Simulation summary

Within transition-state theory on HSE06-D3(BJ)//r2SCAN+rVV10, the reaction SiHCl* → SiH* + Cl* (decomposition of an adsorbed fragment; the group's Cl moves to a surface Ge atom that is three or more bonds from its site) bridging neighbouring atoms of two dimers in one row (Ge and Ge) on Ge-terminated Si(001)-(2×1), clean apart from the reaction site, with Ge as the top atomic layer (2.36 nm² simulation cell) (remark: r2SCAN+rVV10 missed its lab check on barriers; the reference surface relaxed to a lower form) is found to have a log10 k (k in s⁻¹) at 400 °C of 5.2, a log10 k (k in s⁻¹) at 600 °C of 6.9, a log10 k (k in s⁻¹) at 800 °C of 8.1 and a log10 k (k in s⁻¹) at 1000 °C of 8.8. An O atom (bonded to 1 In and 3 Zn; 3.15 Å from the defect) at interstitial H (charge +1; as a hydroxyl; nearest metals Zn at 2.5 Å, Zn at 2.5 Å, Zn at 2.5 Å, In at 2.7 Å and In at 2.8 Å) in indium zinc oxide (amorphous, 1 In per 1 Zn) was studied in LAK on r2SCAN geometries (remark: such values missed their lab check; a learned potential made the glass; includes a lasting rearrangement of the glass), where its ¹⁷O QCC (C_Q) equals -2.13 MHz. interstitial H near the HfO₂/Ga-terminated GaAs(001) interface (0.7 Å into the amorphous HfO2 from interface 2, the lower cation-terminated (001) face of GaAs against HfO2, bonded to 1 O at charge +1, bonded to 1 O at charge -1) was studied in TASK (remark: one site in one model; shallow levels aren't counted; the H stays a proton, with its electrons on the stack's own atoms), where its stable charge state q at EF = EV (GaAs) equals 1 e and its stable charge state at the CBM of GaAs equals -1 e. the gas-phase dissociative electron attachment e⁻ + Co(C2Me2)(CO)2(NO) → Co(C2Me2)(CO)2⁻ + NO (C2Me2: 2-butyne) was studied in r2SCAN-D4//ωB97X-D3(BJ) (remark: not checked against measurements; the double hybrid and the other functionals disagree), where its 0 K thermochemical limit for the reaction equals -0.10 eV. Within r2SCAN, an In atom (bonded to 6 O; 3.92 Å from the defect) at an O vacancy with one H 2.8 Å away (charge -1; as H on metal; the missing O was bonded to 3 In; the metals nearest to the vacant site are In at 1.5 Å, In at 1.9 Å, In at 2.3 Å, In at 2.8 Å and In at 3.4 Å) in indium zinc oxide (amorphous, 5 In per 1 Zn) (remark: not checked against measurements; a learned potential made the glass; metals trap two of the electrons, and in HSE06 such forms are almost never as stable as charge +1; without the cell's charged background, about 0.2 eV higher per unit of positive charge; with the core hole its sign may differ) is found to have an initial-state indium 1s core-electron binding energy minus its mean value in the film without defects of -0.35 eV and a defect-induced initial-state shift in the In 1s binding energy of the same atom of 0.03 eV. Within DD-RSH-CAM, Na on Mg's site in MgZn3Se4 in P-43m (an ordered alloy) (remark: not converged with the cell's size; a lower state may be missing; a charge may not be stable; this method missed its lab check) is found to have an E(+/0) - E_VBM of 0.54 eV, an E_CBM - E(+/0) of 2.83 eV, an E(0/−) - E_VBM of 0.56 eV and an E_CBM - E(0/−) of 2.81 eV. Si₂Cl₆* → SiCl₂SiCl₃* + Cl* over Si-terminated NiSi₂(111) in the presence of 5.2 CO per nm² (periodic surface cell of 1.15 square nanometres) was studied in rev-vdW-DF2 (remark: the surface itself rearranges), where its breaking Si-Cl bond distance at the TS equals 2.19 Å, its imaginary frequency of the transition state (magnitude, rigid slab) equals 81 1/cm, its net atomic Bader charges summed over the adsorbate in the transition state equals -0.30 e and its ΔE_ZPE‡ for the forward reaction equals -0.02 eV. Within PBEsol ΔSCF on r2SCAN+rVV10 geometries, an N atom (in C4H13N2Si; bonded to 2 C and Si; accepting an H bond from N; one of 2 alike) of the adsorbed product of the step N-H* + SiH(NMe2)3 → N-SiH(NMe2)2* + HNMe2 on TiN(111), with a full layer of NH in the places of the next N (coverage 1.08 per nm²) (remark: not checked against measurements; an idealized termination; the product may have lower forms; the hole is probably overscreened in this small cell) is found to have a ΔBE(N 1s) vs. N bonded to 2 C and Si in SiH(NMe2)3(g) (adsorbate-free surface work function added) of -1.79 eV. Within HSE06+D3(BJ)//r2SCAN+rVV10, the Nb_2 cluster on the clean wurtzite ZnO(101̄0) surface (lowest-lying isomer found, unreacted with the support) (remark: the same calculation in r2SCAN+rVV10 missed its lab check; rests on an intact structure that is metastable against reacting with the surface; the program warned about an electronic state) is found to have a −E_form per atom of the adsorbed cluster, relative to isolated adatoms (positive = stable) of 0.99 eV, a binding energy of one atom to the rest of the adsorbed cluster, relative to an isolated adatom (positive if bound) of 1.98 eV and an energy released per atom on forming the adsorbed cluster from free gas-phase atoms (positive if exothermic) of 4.28 eV. an O vacancy with added S near the interface of amorphous Al₂O₃ on β-Ga₂O₃(2̄01) (within non-crystalline Al₂O₃, 1.1 Å from interface no. 1) was studied in HISS (remark: one site in one model; shallow levels aren't counted; the passivant doesn't stay bonded at the defect; includes a wider rearrangement of the stack; a more oxidized form may be more stable; its depth differs with its charge), where its favored defect charge state with the Fermi level at EV of β-Ga₂O₃ equals 6 e and its favoured charge state q at EF = E_CBM of β-Ga₂O₃ equals 0.00 e. C on O's site next to Ga on Zr's site in monoclinic ZrO2 in P21/c (charge 0, spin 1/2, on the O site with 3 Zr at a mean 2.09 Å, about C1 symmetry, nucleus: Ga with 3 O at 1.86 to 1.99 Å and 1 C at 1.92 Å, part of the defect, 1.92 Å from the atom with the most spin) was studied in HSE06 (remark: this charge is never the stable one; the isotropic part lacks core polarization), where its smallest-magnitude principal value of the ⁶⁹Ga hyperfine tensor equals -133 MHz, its gallium-69 hyperfine parameter along the principal axis of second-strongest coupling equals -151 MHz and its largest-magnitude principal value of the ⁶⁹Ga hyperfine tensor equals -152 MHz. Within ωB97M-V/SMD//B3LYP-D4, the aqueous cleavage of the Si-Si bond of SiH(SiH3)2-SiH3 (a cluster model of silicon) by F⁻ (1 further explicit water, etchant at 1 mol/L, associative path) (remark: this method missed its lab check; with so few waters the separated reactants lie too high, so the etchant seems too reactive) is found to have a complexation free energy at 25 °C (reactant complex minus separated reactants) of 16.6 kJ mol⁻¹, a Gibbs free energy of the first intermediate (adduct) relative to the separated reactants at 25 °C of 12.6 kJ mol⁻¹, a relative Gibbs energy of TS2 (Si-Si cleavage, 25 °C, separated reactants = 0) of 71.3 kJ mol⁻¹, a Gibbs energy of the 2nd intermediate with respect to the infinitely separated reactants at 25 °C (bond ruptured, new group attached to the centre) of 59.0 kJ mol⁻¹, a G(TS3) − ΣG(isolated reactants) for Si–O bond making with H transfer at 25 °C of 68.7 kJ mol⁻¹ and a Gibbs free energy change from the separated reactants to the product complex at 25 °C of -49.5 kJ mol⁻¹. Within HSE06, a complex of Cl substituting for C and a N interstitial in 4H-silicon carbide in P6₃mc (4H polytype, C(h) site, q = -1, S = 1/2, symmetry ~Cs) is found to have a total carbon spin population of 0.37 electrons, a total chlorine spin population of 0.01 electrons, a total nitrogen spin population of 0.00 electrons and a total silicon spin population of 0.61 electrons. Rh-doped Ru(101̄0) (one substitutional Rh in the topmost layer) was studied in rev-vdW-DF2, where its h_Rh above the clean-surface top atomic plane equals 0.02 Å, its shift of Rh from its lattice site equals 0.02 Å, its distance from the rhodium atom to its nearest ruthenium neighbor equals 2.64 Å, its Bader effective charge of Rh equals -0.22 e and its largest shift in a host atom's position equals 0.02 Å. Within HSE06, interstitial H near the interface of SiO2 on Ge(001) (5.6 Å into the amorphous SiO2 from interface 2, bonded to 1 O at charge +1, bonded to 1 Si at charge -1) (remark: one site in one model; this method missed its lab check) is found to have an a_iso (1H, atom with the most spin, q = 0) of 1466.5 MHz. splitting of chemisorbed AlH₂Cl into adsorbed AlHCl and a hydrogen adatom on Al-terminated Ni₂Al₃(101̄1) was studied in RPBE//rev-vdW-DF2, where its Ea from the adsorbed reactant equals 0.30 eV and its TS energy vs. gas-phase reactant equals -1.50 eV. a Si dangling bond (backed by three Si) near the interface of HfO2 on Si(001) (0.6 Å into the Si from interface 1, the upper (001) face of Si against HfO2, total charge 0, reaction: Si-H + HF → Si-F + H2) was studied in HSE06 (remark: one path at one site in one model; an end point may not be fully relaxed; more than one step, with one saddle converged; not checked against measurements), where its Ea (forward) equals 1.34 eV. Within DD-PBE0 on HSE06 geometries, a Ni interstitial in α-aluminium oxide (charge +2, spin 1, about S6 symmetry, nucleus: O with 4 Al at 1.85 to 1.99 Å, 4.62 Å from the atom with the most spin, mean of 6 alike) is found to have an isotropic ¹⁷O hyperfine constant A_iso of -0.56 MHz, an axial component of the ¹⁷O hyperfine tensor, (A∥ − A_iso)/2 of -0.23 MHz, a quadrupolar coupling constant χ of oxygen-17 of 2.42 MHz and a net spin within the atom's Voronoi cell of 0.002 electrons. An In atom (with a share of the trapped electrons; neighbours O at 2.14, 2.15 and 2.17 Å; nearest metal Ga at 2.69 Å; 1.69 Å from the defect) at an O vacancy (charge 0; the missing O was bonded to 1 In and 2 Ga; nearest metals Ga at 1.6 Å, In at 1.7 Å, Ga at 2.8 Å, Ga at 3.2 Å and Ga at 3.6 Å) in amorphous InGaZnO_x (In/Ga/Zn molar ratio 2/3/1) was studied in LAK on r2SCAN geometries (remark: such values missed their lab check, which had only other elements; a learned potential made the glass; includes a lasting rearrangement of the glass), where its ¹¹⁵In nuclear quadrupole coupling constant (C_Q) equals -341 MHz and its quadrupolar asymmetry parameter ηQ equals 0.22. Within rev-vdW-DF2, the reaction HfHCp(NH)* → HfH(Cp)* + NH* on Hf/N-terminated HfN(100) (remark: this method missed its lab check) is found to have an Ea from the adsorbed reactant of 2.34 eV. Within r2SCAN ΔSCF on r2SCAN+rVV10 geometries, a Br atom (in Br3Si; bonded to Si, and to Hf of the surface; one of 2 alike) of reacted SiBr4 (split into Br3Si (on Hf and O) and Br (on Hf)) on clean (1̄11) face of HfO₂ in the monoclinic phase (surface concentration Γ = 0.76 nm⁻²) (remark: its lab check passed, but had no case like this; other products may be lower) is found to have a BE(Br 3d5/2) relative to E_vac of the surface prior to adsorption (single-line experimental calibration) of 75.90 eV. The etch step (*Cl)2(*O)2(*OH)InCl → the surface without it + InCl3(g) (InCl3 leaving; once the site has reacted with 3 HCl) on clean bixbyite In₂O₃(111) surface (lateral cell size: 1.78 nm²) was studied in RPBE//r2SCAN+rVV10 (remark: not checked against measurements; other bonds change too), where its reaction energy for infinitely separated products equals 0.37 eV and its energy required to desorb the volatile reaction product equals 1.26 eV. the aqueous conversion of [Hf(HPO4)2(OH)(H2O)2]⁻ (pentagonal bipyramidal, singlet, ligand bound by 4 phosphoryl O, protonated at phosphoryl O ×2) to [Hf(HPO4)(H2PO4)(OH)2(H2O)2]⁻ (pentagonal bipyramidal, singlet, ligand bound by 3 phosphoryl O, protonated at phosphoryl O ×3) (balanced by liquid water; ligand, in any protonation state: phosphate) was studied in r2SCAN-D4/SMD//B3LYP-D4 with no outer waters (remark: not checked against measurements), where its standard free energy change ΔG° at 25 °C equals 5.6 kJ mol⁻¹. Within rev-vdW-DF2, the band of the symmetric Mo-Cl stretch of Cl bonded to Mo (one mode per cell) at the reacting site after the step O-MoCl4* + N2H4 → O-MoCl3(NHNH2)* + HCl (earlier: MoCl5 binds at O-H and loses Cl as HCl) on SiO₂(101) (α-cristobalite, 4.9 single silanols/nm²) (slab model with a cell area of 1.6 nm²) (remark: the product may have lower forms) is found to have a mean internuclear distance r of the bonds taking part in the stretch of 2.282 Å. Within r2SCAN, N on Si's site with added H near the SiO₂/Si(001) interface, model 2 (in the silicon, 8.3 Å away from interface 1) (remark: one site in one model; the passivant doesn't stay bonded at the defect; not checked against measurements) is found to have a binding energy with respect to atomic H (positive = exothermic binding), q = 0 → 0 of 2.96 eV, a binding energy relative to an isolated H atom with the Fermi level at the Si valence band maximum (positive = bound) of 2.88 eV, a H binding energy with respect to the isolated atom, Fermi energy at the centre of the Si band gap (positive if binding is favourable) of 2.96 eV and a BE relative to gas-phase atomic H (EC − EF = 0 in Si, positive = favorable binding) of 2.88 eV. An O atom (bonded to 3 In; 3.67 Å from the defect) at interstitial H (charge -1; as a hydroxyl; nearest metals In at 2.4 Å, In at 2.5 Å, In at 2.7 Å, In at 2.9 Å and Ga at 3.2 Å) in amorphous InGaZnO_x (In/Ga/Zn molar ratio 10/1/1) was studied in HSE06 on r2SCAN geometries (remark: such values missed their lab check; a learned potential made the glass; it may ionize in a larger cell; metals trap two of the electrons, and in HSE06 such forms are almost never as stable as charge +1; includes a lasting rearrangement of the glass), where its ¹⁷O QCC (C_Q) equals 4.23 MHz. Within LAK on r2SCAN geometries, an O atom (bonded to 3 In and 1 Ga; 3.87 Å from the defect) at an O vacancy (charge 0; the missing O was bonded to 3 In; nearest metals In at 1.5 Å, In at 2.2 Å, In at 2.6 Å, In at 3.5 Å and Zn at 3.5 Å) in amorphous In-Ga-Zn oxide (In:Ga:Zn = 5:1:6) (remark: such values missed their lab check; a learned potential made the glass; includes a lasting rearrangement of the glass; the sign means little, as η is near 1) is found to have a ¹⁷O QCC (C_Q) of 1.81 MHz. Within ωB97X-D3(BJ), the precursor complex in the gas-phase ligand metathesis of Ta(C₂H₅)(CH₃)₃Cl with Zn(C₂H₅)₂ giving Ta(C₂H₅)₂(CH₃)₃ and Zn(C₂H₅)Cl (S = 0) is found to have a Ta–Cl separation for the bond that undergoes scission in the reaction of 2.40 Å, a bond order (Mayer) of the Ta–Cl bond broken on going from reactants to products of 0.96, a Zn–C separation for the bond that undergoes scission in the reaction of 1.97 Å, a bond order (Mayer) of the Zn–C bond broken on going from reactants to products of 0.95, a Ta–C distance (bond formed in the reaction) of 3.87 Å and a MBO of the Ta–C bond that forms in the reaction of 0.03. Within HSE06, a complex of a substitutional Zn atom and a F interstitial in c-silicon (net spin moment: 2 μB for charge +1, 1 μB for charge 0) (remark: the spin is unsure; such energies were too low in their lab check) is found to have an Eem for electron capture at q = +1 (vertical, if radiative) of 0.90 eV and a vertical valence-band-to-defect transition energy, initial charge +1 of 0.24 eV. A complex of B substituting for Al and a N self-interstitial in w-aluminum nitride (charge +2, spin 1/2, about Cs symmetry, nucleus: N with 1 N at 1.40 Å and 3 Al at 1.90 to 2.09 Å, 1.4 Å from the atom with the most spin) was studied in PBEsol on HSE06 geometries, where its isotropic ¹⁴N hfcc equals 0.39 MHz, its ¹⁴N anisotropic hyperfine constant b (A∥ = a + 2b) equals 7.83 MHz, its ¹⁴N quadrupole coupling constant e²qQ/h equals 4.87 MHz and its net spin within the atom's Voronoi cell equals 0.149 electrons. Within PBE0-D3(BJ)//ωB97X-D3(BJ), the gas-phase ion-pair formation e⁻ + Sc(OAc)3 → Sc(OAc)2⁺ + OAc⁻ + e⁻ (remark: not checked against measurements) is found to have a 0 K thermochemical limit for the reaction of 8.05 eV. Within HISS, interstitial H in a non-crystalline In-Ga-Zn mixed oxide (In:Ga:Zn = 2:2:1 by moles of metal) (sample #8 (168 atoms), Fermi level at the CBM, relative to ½H₂) (remark: a learned potential made the glass; the activation energy is too high, to judge by measurements) is found to have an E_form,min + E_mig (long-range), charge +1 of 0.57 eV.